| Crystal | Symmetry | System | Method | Remark | Result |
|---|---|---|---|---|---|
| BAs | I4̄m2 | point defect C(B), 6.25% C-doped, under -0.8% (001) epitaxial strain | DFT (PBE) | doubtful | net spin moment of the cell 0.331 μB; largest spin moment on one atom 0.029 μB |
| Pt-Ni-Al compound PtNiAl₃ | - | (112̄0) thin film, thickness ~8 Å, Ge replacing the outermost Al atoms | DFT (PBE) | - | density of states within about 0.2 eV of the Fermi level 0.399 states/eV per atom |
| ordered MoS₀.₂₅Se₀.₂₅Te₁.₅ | P3m1 | - | LAK | - | calculated gap between filled and empty levels 0.158 eV |
| graphite (C) | P6₃/mmc | neutral point defect V(C) (site 1 of 2), 48-site supercell | SCC-DFTB+LJ (tight binding) | doubtful: the moment doesn't fit the electron count, so bands are partly filled on this k-mesh | calculated gap between filled and empty levels 0.000 eV |
| Ca3Rh4Sn13 | Pm-3n | - | r2SCAN meta-GGA | - | lattice constant a 9.757 Å |
| Ta₂O₅ (tantalum oxide) | Cmmm | point defect N(O) (site 3 of 3), sublattice concentration 1/20 | DFT (PBE) | - | substitution energy 4.64 eV |
| NaLiCO₃ | C2/m | - | DFT (PBEsol) | - | mean distance from Li to its 6 nearest neighbours 2.357 Å |
| Hf₂TiNb₃N₆ (hafnium titanium niobium nitride) | P3m1 | point defect S(N) (site 1 of 6), sublattice concentration 1/24 | DFT (PBE) | - | substitution energy 3.01 eV |